When B6Ba7O18Zr (space group R-3) is calculated with r2SCAN+rVV10, the net magnetization is 0.00 Bohr magnetons per atom.

When B3Fe4 (space group Immm) is calculated with r2SCAN, the net magnetization is 1.00 Bohr magnetons per atom.

We ran r2SCAN+U+rVV10 on K4Mo3O20W3 (space group P2_1/m) and found that its net magnetization is 0.00 Bohr magnetons per atom.

We ran r2SCAN on NaO12Ti6 (space group C2/m) (remark: the magnetic order is undecided) and found that its net magnetization is 0.05 Bohr magnetons per atom.